First-principles data

Mg2Cd3S4Se (Imm2), under biaxial strain of +1.5% in the (001) plane; r²SCAN-L; strain energy: 1.594 meV per atom; mean in-plane stress σ∥ (positive = tensile): 0.634 GPa